Compound & Theory & Remark & Activation barrier from the adsorbed reactant [eV] \\
\hline
elementary step CF$_2$C(O)CHC(CF$_2$)O* + * → CF$_2$C(O)CHC(CF)O* + F* on Cu(111) & r2SCAN+rVV10//rev-vdW-DF2 & the same calculation in rev-vdW-DF2 missed its lab check & 0.93 \\